First-principles data

Cu3Al (Pmmn); rev-vdW-DF2; ΔfH at T = 298 K within the harmonic approximation: -0.189 eV per atom